formula & symmetry & system & functional & result \\
\hline
ordered In$_{0.125}$Ga$_{0.875}$Te$_{0.25}$Se$_{0.75}$ & P3m1 & +0.8% biaxial strain in the (0001) plane & HSE06+D3 & out-of-plane strain normal to (0001) -0.219 % \\
V7Rh & Im-3m & - & GGA-PBEsol & bulk modulus K 218 GPa \\
ordered Ta$_{0.5}$Nb$_{0.5}$C & P$\bar{6}$m2 & at 5 GPa & GGA-PBEsol & density of states within about 0.2 eV of the Fermi energy 0.402 states/eV per atom; Fermi-surface average of v$_F$ 4.448 10⁵ m/s \\
Ag$_3$Li & Pm$\bar{3}$m & on the lattice of PtAg3 & MS-PBEl & density of states within about 0.2 eV of the Fermi energy 0.272 states/eV per atom; Fermi-surface average of v$_F$ 9.960 10⁵ m/s \\